formula, case, theory, remark, "Zr 3d5/2 binding energy (referenced to the vacuum level of the adsorbate-free surface, calibrated to one measured line) [eV]"
monoclinic ZrO2(-111) hydroxylated to 4.5 bridged OH groups/nm², "surface Zr atom (bonded to 6 O, and to Cl of the adsorbate; 1.6 Å below the adsorbate-free surface's top heavy atom; one of 2 alike) beside intact adsorbed Cl2, surface coverage 0.75 nm⁻²", PBEsol ΔSCF on r2SCAN+rVV10 geometries, "its lab check passed, but had no case like this; its calibration, in a metal, may not carry over; at best metastable, as a reacted form is lower; a bond of the surface opens; less sure for a transition metal in a compound", 185.58
hydroxylated (-111) face of monoclinic-phase HfO2 bearing 2.3 terminal and 2.3 bridging OH groups per square nanometer, "Zr atom (in C4H12N2Zr; bonded to 2 N, and to 4 O of the surface) of the adsorbed product of the step O-H* + O-Zr(NMe2)3* → (O)2Zr(NMe2)2* + HNMe2 (earlier: Zr(NMe2)4 binds at O-H and loses NMe2 as HNMe2), surface coverage 0.76 nm⁻²", r2SCAN ΔSCF on r2SCAN+rVV10 geometries, "its lab check passed, but had no case like this; its calibration, in a metal, may not carry over; the product may have lower forms; less sure for a transition metal in a compound", 185.55